First-principles data

a single interstitial Sb atom in a-SiBCN:H with 8% H (charge 0, mean over cells) was studied in PBEsol on r²SCAN geometries (remark: not checked against measurements; the glass is a bond-switching model; charge or spin leaves the guest in some cells; the guest binds to a flaw of the glass in some cells; may be too low, as a lower state was found), where its migration barrier over 10 Å from the lowest-energy site equals 2.10 eV. the reaction HfF* + H* → Hf* + HF* on Hf/N-terminated HfN(100) was studied in harmonic transition-state theory on optB88-vdW//rev-vdW-DF2 (remark: the same calculation in rev-vdW-DF2 missed its lab check on barriers; freeing the products takes more than this barrier; a lower minimum lies just before the saddle; only an estimate, as no saddle converged; a reactant or product has no intact minimum), where its common logarithm of the rate constant of the forward reaction in s⁻¹ per site, at 200 °C and unit coverages equals -16.9, its common logarithm of the rate constant of the forward reaction in s⁻¹ per site, at 300 °C and unit coverages equals -11.8 and its common logarithm of the rate constant of the forward reaction in s⁻¹ per site, at 400 °C and unit coverages equals -8.2. Within HSE06 on r²SCAN+rVV10 geometries, P42/nmc-phase ZrO<sub>2</sub> whose cation sites are 6.25% Ca and whose O sites are 3.12% vacant, the vacancies compensating the dopant (clamped to the polar phase's (001) plane at 0% biaxial strain, in its own lowest orientation, one quasi-random Zr30Ca2O62 cell) (remark: not checked against measurements; the tetragonal cell is distorted, and is tetragonal only on average) is found to have a calculated bandgap (counting any defect levels) of 5.52 eV. A Hf atom (bonded to 6 O at 2.00 to 2.36 Å and 1 N at 2.64 Å; 2.5 Å from the defect's centre; 2.8 Å into the monoclinic HfO2(010) from the electrode's outer plane) at an O vacancy (4.4 Å into the monoclinic HfO2(010) from the electrode's outer plane) in a stack of (010)-oriented monoclinic HfO<sub>2</sub> between two (001)-oriented TiN electrodes was studied in r2SCAN (remark: one small model of the interface; the stack has a lower, rebuilt form), where its Hf Bader charge (ground state) equals 2.60 e and its occupancy gain of the atom carrying the core hole (states within about ±1 eV of E<sub>F</sub>) equals 0.31. the gas-phase addition MoO<sub>2</sub>(acac)2 + HI → MoO(acac)2(OH)I (acac: acetylacetonate) was studied in ωB97X-D3(BJ), where its Hirshfeld partial charge on the Mo atom of the first reactant equals 0.93 e, its r(H-I) for the reacting bond of reactant 2 equals 1.61 Å and its Mayer bond order of the reacting H-I bond in the second reactant equals 0.99. Within PBEsol (partly with r²SCAN force constants) + T-matrix and Boltzmann transport, Bi replacing Ga (Bi<sub>Ga</sub>) in wurtzite GaN (space group P6<sub>3</sub>mc) (charge +2, no free-carrier scattering, 1e20 defects/cm³, averaged over directions) (remark: the same calculation in r2SCAN missed its lab check on dopants that give free carriers; from a small supercell, whose images affect the defect strongly) is found to have a κ<sub>L</sub> (300 K, defect mass perturbation only) of 101 W/(m·K). Within r²SCAN+rVV10, the reaction Zn-O + H2O → Zn-OH + H-O of one molecule with one Zn-O bond in ZnSnO<sub>3</sub> (amorphous) (at one 2.01 Å bond picked for a low transition state, with the attacked Zn bonded to 4 O, and the leaving O to 2 Sn and 1 Zn at angles of 98° and 132° to the bond) (remark: barely checked against measurements; a learned potential made the glass; other bonds change too; probably about 0.2 eV too low, to judge by coupled cluster on molecules; the search is unsure in glasses with a metal) is found to have an E<sub>TS</sub> − E(lowest state of the molecule beside the bond) of 0.46 eV. Bi replacing W (Bi<sub>W</sub>) in W<sub>2</sub>N (space group I4<sub>1</sub>/amd) was studied in PBEsol on r²SCAN geometries (remark: not checked against measurements; the host's order may not be its lowest), where its dissolution energy of Bi with elemental bulk Bi and W as reference states equals 3.87 eV.